Computed values

## Y$_2$MgRh$_3$ (space group P$\bar{3}$m1, trigonal)
DFT (r2SCAN) results
σ$_{abs}$/V for a small spherical nanoparticle in water at λ = 400–700 nm: 24 μm²/μm³
σ$_{abs}$/V for a small spherical nanoparticle in water at λ = 700–1350 nm: 5.2 μm²/μm³